DFT results

## Sr6AlSb2 [P-62m]
DFT (PBEsol) results
D(E) averaged from about 0.2 eV below to about 0.2 eV above E_F: 0.854 states/eV per atom